DFT results

PET-OMat-S (machine-learned potential) predicts that tetragonal NbMo2 [No. 139] has an elastic stiffness constant C44 of 71.73 GPa, a ν_VRH of 0.330, a longitudinal wave speed cL in a polycrystal of 5.983 km/s, a polycrystalline transverse sound velocity of 3.012 km/s and a Debye temperature (elastic) of 394.5 K.
rVV10 predicts that trigonal CoS2O6F2 (cobalt(II) fluorosulfate) [No. 147] has an elastic stiffness constant C44 of 16.29 GPa, a largest local magnetic moment (spin contribution) of 2.612 μ_B and a ν_VRH of 0.215.
DFT (PBEsol) gives cubic Mg4VN4 [No. 215] an elastic stiffness constant C44 of 73.57 GPa, a largest local magnetic moment (spin contribution) of 0.972 μ_B and a ν_VRH of 0.254.
MACE-MPA-0 (machine-learned potential) predicts that hexagonal Ti3FeAl3Si2 [No. 189] has an elastic stiffness constant C44 of 103.2 GPa and a ν_VRH of 0.287.